Simulation summary

r2SCAN on HSE06 geometries gives a substitutional selenium impurity at the oxygen site in bixbyite In2O3 (No. 206) (charge +1, spin 1/2, about C1 symmetry, nucleus: O with 4 In at 2.17 to 2.26 Å, 3.31 Å from the atom with the most spin) (remark: this charge is never the stable one; in a test radical the isotropic part was over 25% off the all-electron value) a ¹⁷O isotropic hyperfine coupling constant of -16.7 MHz and a ¹⁷O anisotropic hfi parameter (A∥ − a)/2 of -6.44 MHz.
r2SCAN on HSE06 geometries gives a substitutional scandium impurity at the aluminum site in corundum (Al2O3) (charge +1, spin 1/2, about C1 symmetry, nucleus: O with 3 Al at 1.85 to 1.95 Å and 1 Sc at 2.04 Å, 2.49 Å from the atom with the most spin) (remark: in a test radical the isotropic part was over 25% off the all-electron value) a ¹⁷O isotropic hyperfine coupling constant of -9.82 MHz and a ¹⁷O anisotropic hfi parameter (A∥ − a)/2 of -11.1 MHz.
PBEsol on HSE06 geometries gives a substitutional phosphorus impurity at the silicon site complexed with a substitutional sulfur impurity at the oxygen site in α-quartz SiO2 (charge 0, spin 1/2, about C1 symmetry, nucleus: O with 2 Si at 1.61 Å, 4.81 Å from the atom with the most spin) (remark: this charge is never the stable one) a ¹⁷O isotropic hyperfine coupling constant of -10.2 MHz, a ¹⁷O anisotropic hfi parameter (A∥ − a)/2 of -1.75 MHz, a CQ(¹⁷O) of -5.32 MHz and a N↑ − N↓ in the atom's Voronoi cell of 0.018 electrons.
HSE06 hybrid DFT predicts that Ru on Ti's site in tetragonal SrTiO3 (I4/mcm) (charge +1, spin 3/2, about C1 symmetry, nucleus: O with 1 Ru at 1.90 Å, 1 Ti at 2.09 Å and 2 Sr at 2.72 Å, 1.9 Å from the atom with the most spin) (remark: some of the distortion may be the host's own) has a ¹⁷O isotropic hyperfine coupling constant of -4.23 MHz, a ¹⁷O anisotropic hfi parameter (A∥ − a)/2 of 5.40 MHz, a CQ(¹⁷O) of -4.48 MHz, an EFG asymmetry parameter η of 0.03, a N↑ − N↓ in the atom's Voronoi cell of 0.177 electrons and a local s-channel spin population (PAW-sphere projection) of 0.003 electrons.
r2SCAN on HSE06 geometries predicts that a substitutional aluminum impurity at the tin site complexed with a substitutional nitrogen impurity at the oxygen site in rutile SnO2 (No. 136) (charge -1, spin 1/2, about C2v symmetry, nucleus: O with 3 Sn at 2.05 to 2.07 Å, 3.22 Å from the atom with the most spin, mean of 2 alike) (remark: in a test radical the isotropic part was over 25% off the all-electron value) has a ¹⁷O isotropic hyperfine coupling constant of 2.77 MHz and a ¹⁷O anisotropic hfi parameter (A∥ − a)/2 of 0.33 MHz.
DD-PBE0 on HSE06 geometries gives a substitutional nickel impurity at the titanium site in anatase TiO2 (charge +2, spin 1, about C2 symmetry, nucleus: O with 3 Ti at 1.91 to 2.00 Å, 2.72 Å from the atom with the most spin, mean of 2 alike) (remark: a lower, rearranged state exists) a ¹⁷O isotropic hyperfine coupling constant of -3.65 MHz, a ¹⁷O anisotropic hfi parameter (A∥ − a)/2 of -3.60 MHz, a CQ(¹⁷O) of -1.14 MHz and a N↑ − N↓ in the atom's Voronoi cell of 0.041 electrons.
PBEsol on HSE06 geometries predicts that a substitutional strontium impurity at the zirconium site complexed with a substitutional tantalum impurity at the zirconium site in baddeleyite (ZrO2) (charge -2, spin 1/2, about C1 symmetry, nucleus: O with 1 Ta at 2.04 Å and 2 Zr at 2.09 to 2.15 Å, 2.04 Å from the atom with the most spin) has a ¹⁷O isotropic hyperfine coupling constant of 3.29 MHz, a ¹⁷O anisotropic hfi parameter (A∥ − a)/2 of -2.13 MHz, a CQ(¹⁷O) of -1.63 MHz and a N↑ − N↓ in the atom's Voronoi cell of 0.030 electrons.
HSE06 hybrid DFT predicts that a substitutional magnesium impurity at the hafnium site complexed with a substitutional tungsten impurity at the hafnium site in baddeleyite-type HfO2 (charge +1, spin 1/2, about C1 symmetry, nucleus: O with 1 Mg at 2.01 Å and 2 Hf at 2.01 to 2.05 Å, 2.75 Å from the atom with the most spin) (remark: this charge is never the stable one) has a ¹⁷O isotropic hyperfine coupling constant of -5.85 MHz, a ¹⁷O anisotropic hfi parameter (A∥ − a)/2 of -4.72 MHz, a CQ(¹⁷O) of 0.76 MHz, an EFG asymmetry parameter η of 0.25, a N↑ − N↓ in the atom's Voronoi cell of 0.026 electrons and a local s-channel spin population (PAW-sphere projection) of 0.001 electrons.
PBEsol on HSE06 geometries gives Al on Y's site next to interstitial H in cubic Y2O3 (Ia-3) (charge 0, spin 1/2, on the Y site with 6 O at a mean 2.28 Å, about C1 symmetry, nucleus: O with 4 Y at 2.27 to 2.28 Å and 1 H at 2.59 Å, 2.59 Å from the atom with the most spin) (remark: this charge is never the stable one) a ¹⁷O isotropic hyperfine coupling constant of -10.2 MHz, a ¹⁷O anisotropic hfi parameter (A∥ − a)/2 of -7.27 MHz, a CQ(¹⁷O) of -0.88 MHz and a N↑ − N↓ in the atom's Voronoi cell of 0.046 electrons.
HSE06 hybrid DFT predicts that a substitutional nitrogen impurity at the oxygen site complexed with a substitutional titanium impurity at the hafnium site in ordered Hf0.5Zr0.5O2 (No. 7) (polar orthorhombic phase, Hf and Zr in alternate (001) planes, charge 0, spin 1/2, on the O site with 2 Hf and 1 Zr at a mean 2.11 Å, about C1 symmetry, nucleus: O with 2 Hf at 2.03 to 2.16 Å and 1 Zr at 2.16 Å, 2.69 Å from the atom with the most spin) (remark: this charge is never the stable one) has a ¹⁷O isotropic hyperfine coupling constant of -12.6 MHz, a ¹⁷O anisotropic hfi parameter (A∥ − a)/2 of -6.50 MHz, a CQ(¹⁷O) of 1.71 MHz, an EFG asymmetry parameter η of 0.45, a N↑ − N↓ in the atom's Voronoi cell of 0.037 electrons and a local s-channel spin population (PAW-sphere projection) of 0.002 electrons.
HSE06 hybrid DFT gives a silicon-on-hafnium antisite defect complexed with a substitutional titanium impurity at the hafnium site in hafnon (HfSiO4) (charge -1, spin 1/2, about Cs symmetry, nucleus: O with 1 Si at 1.63 Å, 1 Ti at 1.97 Å and 1 Hf at 2.17 Å, 1.97 Å from the atom with the most spin) a ¹⁷O isotropic hyperfine coupling constant of 6.26 MHz, a ¹⁷O anisotropic hfi parameter (A∥ − a)/2 of -1.93 MHz, a CQ(¹⁷O) of -2.63 MHz, an EFG asymmetry parameter η of 0.72, a N↑ − N↓ in the atom's Voronoi cell of 0.018 electrons and a local s-channel spin population (PAW-sphere projection) of -0.001 electrons.
PBEsol on HSE06 geometries predicts that a substitutional zinc impurity at the magnesium site in MgO (charge +1, spin 1/2, about D2h symmetry, nucleus: O with 1 Zn at 2.07 Å and 5 Mg at 2.11 to 2.16 Å, 2.9 Å from the atom with the most spin, mean of 2 alike) (remark: not a gapped ground state in this method) has a ¹⁷O isotropic hyperfine coupling constant of -5.98 MHz, a ¹⁷O anisotropic hfi parameter (A∥ − a)/2 of -12.9 MHz, a CQ(¹⁷O) of -3.04 MHz and a N↑ − N↓ in the atom's Voronoi cell of 0.084 electrons.
r2SCAN on HSE06 geometries predicts that a substitutional iron impurity at the gallium site in β-Ga2O3 (charge -1, spin 2, on the Ga site with 6 O at a mean 2.00 Å, about Cs symmetry, nucleus: O with 3 Ga at 1.84 to 2.04 Å and 1 Fe at 2.10 Å, 2.1 Å from the atom with the most spin, mean of 3 alike) (remark: in a test radical the isotropic part was over 25% off the all-electron value) has a ¹⁷O isotropic hyperfine coupling constant of -9.92 MHz and a ¹⁷O anisotropic hfi parameter (A∥ − a)/2 of -2.03 MHz.
DD-PBE0 on HSE06 geometries gives a substitutional osmium impurity at the germanium site in rutile GeO2 (No. 136) (charge +1, spin 3/2, about D2h symmetry, nucleus: O with 3 Ge at 1.88 to 1.90 Å, 3.92 Å from the atom with the most spin, mean of 8 alike) (remark: the ground state is unsure) a ¹⁷O isotropic hyperfine coupling constant of -0.68 MHz, a ¹⁷O anisotropic hfi parameter (A∥ − a)/2 of -0.34 MHz, a CQ(¹⁷O) of 7.99 MHz and a N↑ − N↓ in the atom's Voronoi cell of 0.004 electrons.
r2SCAN on HSE06 geometries predicts that the oxygen vacancy complexed with the silicon vacancy in zircon-type ZrSiO4 (charge -1, spin 1/2, about C1 symmetry, nucleus: O with 1 Si at 1.62 Å and 2 Zr at 2.27 to 2.28 Å, 2.23 Å from the atom with the most spin) (remark: this charge is never the stable one; in a test radical the isotropic part was over 25% off the all-electron value) has a ¹⁷O isotropic hyperfine coupling constant of -77.7 MHz and a ¹⁷O anisotropic hfi parameter (A∥ − a)/2 of -14.8 MHz.